DFT results

| compound | space group | case | method | remark | result |
|---|---|---|---|---|---|
| gaseous PtCl4 | - | name: platinum tetrachloride | ωB97M-V without VV10//ωB97X-D3(BJ) | not checked against measurements | static electronic polarizability (α_xx + α_yy + α_zz)/3 21.9 Å³ |
| gas-phase silylation SiH2Cl2 + SiH2Cl2 → SiHCl2SiHCl2 + H2 | - | - | CCSD(T)//ωB97X-D3(BJ) | not checked against measurements | enthalpy change of the reaction at 298 K 20.3 kJ mol⁻¹ |
| MoSi2 | I4/mmm | C11b structure, under a constant hydrostatic pressure of 4 GPa, in tension along [001], other stresses relaxed, stress and strain counted from the hydrostatic state | DFT-PBEsol | past the first instability in r2SCAN | true tensile stress at 12.5% strain 36.2 GPa; true tensile stress at 15% strain 38.4 GPa; true tensile stress at 17.5% strain 39.4 GPa; true tensile stress at 20% strain 39.6 GPa; true tensile stress at 22.5% strain 39.1 GPa; true tensile stress at 25% strain 38.1 GPa |
| gaseous GeCl | - | name: chlorogermylidyne radical | ωB97M-V//ωB97X-D3(BJ) | - | Ge 4p character of the excess-electron orbital in the relaxed anion 92 %; Cl 3p character of the excess-electron orbital in the relaxed anion 6 %; rms radius of the anion orbital holding the extra electron after geometry relaxation 2.0 Å |
| gaseous B(SiH3)3 | - | - | PBE0-D3(BJ) | - | B-Si bond distance, center to ligand 1.998 Å; IAO charge on the central B -0.46 e; QTAIM charge on the central B -1.71 e |
| the reaction AlF2* → AlF* + F* on Al/Rh-terminated RhAl(110) | - | - | optB88-vdW//rev-vdW-DF2 | the same calculation in rev-vdW-DF2 missed its lab check | activation energy (E_a) relative to the adsorbed reactant state 0.83 eV |
| gaseous IrO2(OH)2 | - | name: dihydroxodioxoiridium | binary-encounter-Bethe (BEB) theory on Hartree-Fock orbitals with an ωB97M-V threshold | not checked against measurements; its ionization threshold is unsure; Hartree-Fock's electronic state may differ from DFT's | peak electron-impact total ionization cross section (TICS) 9.91 Å²; electron kinetic energy at the ionisation cross-section peak (E_peak) 100 eV |
| a shorted capacitor of wurtzite Ga0.67Sc0.33N (0001) between Al(111) electrodes | - | 8 cation planes thick, ordered alloy with zigzag chains of the rarer cation, fcc Al strained to fit the film, single domain, at the interface that the polarization points away from | r2SCAN+rVV10 | not checked against measurements; an electrode reconstructed; an interface reacted | d(outermost film cations–first electrode plane) 2.48 Å; buckling of the interfacial electrode plane 1.32 Å; area-normalized Bader charge of the adjacent half-electrode 24.57 e/nm²; average Bader charge of the film's outermost N atoms -2.35 e; maximum height of the film's N atoms above its outermost cation plane 2.96 Å |